r2SCAN+rVV10 run on Si(111) terminated with one H per outermost Si atom, etch step (*Si)2SiBr2 + Br(g) → (*Si)SiBr3 + *Si• (Br• breaking the Si-Si back bond; once the site has reacted with 1 HBr), cell area 1.15 nm² (remark: the path was followed in a higher electronic state) finished: new silicon–bromine bond length in the product = 2.24 Å
r2SCAN+rVV10 run on 4H-SiC(0001), with one OH on each top Si atom, etch step (*C)3Si(OH) + HBr(g) → (*C)3SiBr + H2O(g) (HBr replacing OH), 0.98 nm² cell (remark: on the hexagonally stacked one of this polytype's two terraces) finished: interatomic distance between the newly bonded Si and Br atoms in the product = 2.27 Å
r2SCAN+rVV10 run on amorphous SiO₂ slab terminated with OH at an areal density of 4.1 nm⁻², etch step (*O)3SiF + HBr(g) → (*O)2SiBrF + *OH (HBr breaking the Si-O back bond), attack on the 1.63 Å bond of the Si with pre-reaction bonds to F (1.56 Å) and O (1.61, 1.62, 1.63 Å), in a cell of 1.45 nm² (remark: one patch of a glass that a learned potential made; one site of one small amorphous model; the surface is metastable, as it has a lower form) finished: interatomic distance between the newly bonded Si and Br atoms in the product = 2.19 Å, interatomic distance between the newly bonded O and H atoms in the product = 0.97 Å